DFT results

4H-carborundum, (F_C + Be_Si) complex, ground-state configuration in each charge state by HSE06 (remark: not checked against measurements) -> lowest principal value of the elastic dipole (positive if it expands the crystal) (charge +1, Fermi level at the valence band top) 0.5 eV, middle principal value of the elastic dipole (positive if it expands the crystal) (charge +1, Fermi level at the valence band top) 0.6 eV, highest principal value of the elastic dipole (positive if it expands the crystal) (charge +1, Fermi level at the valence band top) 5.7 eV
alpha-quartz silicon(IV) oxide [P3221], (C_Si + C_Si) complex, ground-state configuration in each charge state by DD-r2SCAN (remark: the supercell may bias an open shell's anisotropy; not checked against measurements) -> lowest principal value of the elastic dipole (positive if it expands the crystal) (charge +1, Fermi level at the valence band top) -10.8 eV, middle principal value of the elastic dipole (positive if it expands the crystal) (charge +1, Fermi level at the valence band top) -4.1 eV, highest principal value of the elastic dipole (positive if it expands the crystal) (charge +1, Fermi level at the valence band top) -0.3 eV